DFT results

H-covered Si(110) with one adatom bound to each topmost Si, etch step (*Si)(*SiH)2SiF + HF(g) + NH3(g) → (*Si)(*SiH)SiF2 + *SiH2 + NH3(g) (HF breaking the Si-Si chain bond, with NH3 as the proton's relay), 1.25 nm² cell by r²SCAN+rVV10 (remark: this method missed its lab check on barriers) => forward barrier from the adsorbed state 1.31 eV, relative TS energy (separated reactants = 0) 0.32 eV, reverse barrier from the adsorbed products 1.10 eV
free pair of neutral potassium and mercury atoms, lowest electronic state found, classical scattering by the repulsive part of the potential, by centre-of-mass energy by scalar-relativistic PBE0 (remark: not checked against measurements) => momentum transfer cross-section σmt at a collision energy of 100 eV 4.66 Å², momentum transfer cross-section σmt at a collision energy of 300 eV 2.84 Å², momentum transfer cross-section σmt at a collision energy of 1000 eV 1.55 Å², momentum transfer cross-section σmt at a collision energy of 3000 eV 0.803 Å²
Pt₂Si (I4/mmm), point defect Si(Pt) by RPBE + dilute-defect thermodynamics with r²SCAN vibrations (remark: not checked against measurements) => log10 of the equilibrium defect site fraction (per lattice site) at 400 °C, on-stoichiometry -18.8, log₁₀ of the thermal-equilibrium defect concentration per lattice site at 400 °C for an 0.2 at.% Pt excess -27.7, log₁₀ of the thermal-equilibrium defect concentration per lattice site at 400 °C for an 0.2 at.% Si excess -2.8
zinc-blende BN, point defect Cl(N), charge +1, 1 unpaired electron, no free-carrier scattering by r²SCAN + T-matrix and Boltzmann transport (remark: this method missed its lab check on dopants that give free carriers; the defect's scattering is probably a little low; leaves out scattering by the defect's spin or reorientation) => lattice thermal conductivity at 300 K for a defect concentration of 1 × 10¹⁷ cm⁻³ 812 W m⁻¹ K⁻¹, phonon thermal conductivity at 300 K and a defect density of 1 × 10¹⁸ cm⁻³ 795 W m⁻¹ K⁻¹, κL at 300 K with 1 × 10¹⁹ defects/cm³ 682 W m⁻¹ K⁻¹, lattice thermal conductivity at 300 K for a defect concentration of 1 × 10²⁰ cm⁻³ 400 W m⁻¹ K⁻¹, lattice part of the thermal conductivity at 300 K with 1 × 10²¹ defects per cm³ 171 W m⁻¹ K⁻¹
gas-phase reaction SeH(OMe) → SeH + OMe by a collision-limit estimate on ωB97M(2)//PBE0-D3(BJ) (remark: not checked against measurements) => log10 k∞ (s⁻¹), upper bound, 200 °C -6.8, log10 k∞ (s⁻¹), upper bound, 300 °C -2.7, log10 k∞ (s⁻¹), upper bound, 400 °C 0.2
Li₂CdPb (Fm-3m), r2SCAN structure by r²SCAN + Boltzmann transport with a constant mean free path (remark: this method missed its lab check; the mean Hall coefficient's sign depends on the scattering that is assumed; the bands' parts of the mean Hall coefficient nearly cancel, so unequal scattering could change even its sign) => ordinary low-field Hall coefficient RH at 295 K (negative for electrons) 0.827 ×10⁻¹⁰ m³/C
aqueous [NbO(HPO4)(OH)2(H2O)]⁻, distorted octahedral, singlet, ligand bound by 2 phosphoryl O, protonated at phosphoryl O; ligand, in any protonation state: phosphate by ωB97M-V/SMD//B3LYP-D4 with no outer waters => q_IAO(Nb) 1.79 e, total IAO charge on coordinated HPO₄ -1.32 e, q_IAO(O_oxo) -0.70 e, mean q_IAO per OH ligand -0.42 e, net charge of the inner-sphere water molecule in the intrinsic atomic orbital basis 0.08 e, most positive IAO partial charge among the hydrogen atoms 0.436 e
the gas-phase dissociative electron attachment e⁻ + Hhfac → CF3C(OH)CC(O)CF3⁻ + H, parent molecule: hexafluoroacetylacetone (enol) by PBE0-D3(BJ)//ωB97X-D3(BJ) (remark: not checked against measurements) => reaction threshold energy from thermochemistry at 0 K 1.75 eV
the gas-phase reaction WOF4(OMe2) → WOF4 + Me2O by a collision-limit estimate on ωB97M-V//PBE0-D3(BJ) (remark: not checked against measurements) => log10 k∞ (s⁻¹), upper bound, 200 °C 8.0, log10 k∞ (s⁻¹), upper bound, 300 °C 9.7, log10 k∞ (s⁻¹), upper bound, 400 °C 10.9
surface-fluorinated β-Ga₂O₃(010), 11.6 F nm⁻², reaction Ga(TMEDA)* + 3 F* → Ga vacancy + GaF3(TMEDA)(g) (TMEDA = tetramethylethylenediamine) at a top Ga atom (originally bonded to 3 F and 2 O), 1.37 nm² cell by r²SCAN+rVV10 (remark: not checked against measurements; the surface is metastable, as it has a lower form) => desorption energy of the etching product 5.47 eV
C15 ZrMo2 (Fd-3m), r2SCAN structure by r²SCAN => resistivity–mean free path product, constant-λ approximation 12.0 ×10⁻¹⁶ Ω m²
β-Ga₂O₃ (C2/m) with substitutional Tl_Ga at a concentration of 3.2×10²¹ cm⁻³ (8.33% of Ga sites), periodic array of neutral dopants, site beside 6 O, at the undoped r2SCAN lattice, site symmetry m, no spin-orbit coupling by r²SCAN (remark: not checked against measurements) => mean energy of the Tl s level in the conduction band (above the valence band edge) 4.39 eV, bottom of the Tl s level in the conduction band (above the valence band edge) 3.88 eV, top of the Tl s level in the conduction band (above the valence band edge) 4.68 eV, filling of the Tl s level in the conduction band 0.0 %, share on Tl of the Tl s level in the conduction band 38 %
gaseous AsOI, name: iodooxoarsenic by binary-encounter-Bethe (BEB) theory on Hartree-Fock orbitals with an ωB97M-V threshold (remark: not checked against measurements) => total electron impact ionisation cross-section at 10 eV 0.0137 Å², total electron impact ionisation cross-section at 12 eV 0.779 Å², total electron impact ionisation cross-section at 15 eV 2.24 Å², total electron impact ionisation cross-section at 20 eV 4.57 Å², total electron impact ionisation cross-section at 30 eV 7.43 Å², total electron impact ionisation cross-section at 50 eV 9.39 Å²
a-In-Ga-O (cation ratio In:Ga = 1:2), Ga atom (bonded to 4 O; 3.76 Å from the defect) at an O vacancy (charge +2; the missing O was bonded to 1 In and 2 Ga; nearest metals In at 1.9 Å, Ga at 2.0 Å, Ga at 2.1 Å, In at 3.3 Å and In at 3.4 Å) by HSE06 on r²SCAN geometries (remark: such values missed their lab check; a learned potential made the glass; includes a lasting rearrangement of the glass) => ⁷¹Ga quadrupolar coupling constant C_Q -20.8 MHz
the gas-phase ligand exchange RhCl3 + Al(C2H5)3 → Rh(C2H5)Cl2 + Al(C2H5)2Cl by PBE0-D3(BJ)//ωB97X-D3(BJ) (remark: not checked against measurements; a ground state's spin is unsure) => reaction enthalpy ΔHr (298 K) -200.8 kJ/mol
W solute at the Rh Σ5(310)[001] STGB (fcc), 1.09 solute atoms per nm² by PBEsol (remark: the same calculation in r2SCAN missed its lab check) => energy change on moving the solute from its most stable bulk Rh site to the most stable segregation site (negative if bound) -0.22 eV
free pair of neutral lithium and palladium atoms, lowest electronic state found, spin-unrestricted by scalar-relativistic r²SCAN => number of excess majority-spin electrons at a distance of 0.35 Å 1, number of excess majority-spin electrons at a distance of 0.4 Å 1, number of excess majority-spin electrons at a distance of 0.45 Å 1, number of excess majority-spin electrons at a distance of 0.5 Å 1, number of excess majority-spin electrons at a distance of 0.6 Å 1, number of excess majority-spin electrons at a distance of 0.7 Å 1
Co(CO)₃(NO) adsorbed on the clean W(110) surface, coverage 0.88 per nm², intact by r²SCAN+rVV10 => shortest bond from adsorbate C to surface W 2.17 Å, shortest bond from adsorbate Co to surface W 2.56 Å, shortest bond from adsorbate N to surface W 2.02 Å, shortest bond from adsorbate O to surface W 2.07 Å, largest-magnitude change in N-O bond length on adsorption (signed) 0.332 Å, largest-magnitude change in Co-N bond length on adsorption (signed) 0.242 Å
reaction MoO2I2(g) + 2 H2(g) → Mo(s) + I2(g) + 2 H2O(g) by r²SCAN+rVV10//rev-vdW-DF2 (remark: this method missed its lab check, putting depositions too far uphill) => reaction energy without zero-point or thermal corrections 0.51 eV, reaction free energy at 200 °C with each gas at 1 bar 0.79 eV, reaction free energy at 300 °C with each gas at 1 bar 0.77 eV, reaction free energy at 400 °C with each gas at 1 bar 0.77 eV
low-density non-crystalline InGaZnO₄ (mass density 5.53 g/cm³), O atom (bonded to 1 In, 1 Ga and 1 Zn at 1.84 to 2.17 Å), defect-free, quenched sample 2 by r²SCAN (remark: such values missed their lab check; a learned potential made the glass) => ¹⁷O quadrupole coupling constant (C_Q) 5.79 MHz, ηQ 0.34
Ru(0001), with a quarter layer of O in hcp hollows (2×2), C atom (bonded to H and 2 C; one of 4 alike) of intact adsorbed benzotriazole, coverage 0.99 per nm² by PBEsol ΔSCF on r²SCAN+rVV10 geometries (remark: its lab check passed, but had no case like this) => binding energy of the C 1s photoemission line (zero at the Fermi level, calibrated using one measured line) 284.02 eV
amorphous Si₃N₄ with surface densities of 4.3 NH₂ and 4.3 NH per nm², reaction N-H* + MoCl5 → N-MoCl4* + HCl at a full inhibitor layer of pinacolborane (bound by HBpin + H* → BC6H12O2* + H2; 1.7 per nm²), less one molecule per cell,, 1.16 nm² cell by rev-vdW-DF2//r²SCAN+rVV10 (remark: not checked against measurements; its edge-sharing tetrahedra may be unusually reactive; one patch of a glass that a learned potential made; the slab has a lower form) => ETS − E(separated reactants) -0.90 eV, activation energy Ea referenced to the adsorbed state 0.56 eV, transition-state energy difference between the inhibited and uninhibited surfaces (inhibited − uninhibited, each at its best site) -0.07 eV, reaction energy from the separated reactants to the adsorbed products -1.03 eV, overall energy change of reaction from isolated reactants to isolated products -0.69 eV
Cl substituting for Si at the Σ9 (221)[1-10] symmetric tilt grain boundary in fluorite CoSi2, one solute atom per 1.27 nm² by r²SCAN (remark: not checked against measurements) => solute binding energy at the most stable site relative to a substitutional site in bulk CoSi₂, negative if bound -1.11 eV
densified amorphous SiO₂ network, one Cl2 molecule, at one cell's bottleneck, in a ring of 8 Si and 8 O atoms, centred 2.12 Å from the nearest atom of the undisturbed glass, closest contact Cl to O 2.65 Å by rev-vdW-DF2 on r²SCAN+rVV10 geometries (remark: not checked against measurements; the glass is a bond-switching model; for the intact gas, which may also react with the glass; a lower path may be missing) => permeation energy barrier ΔE_perm (top of the easiest pathway through the glass, with the free gas as zero) 3.55 eV, Ea for diffusion (highest transition state on the easiest route through the glass vs. the most stable site) 3.13 eV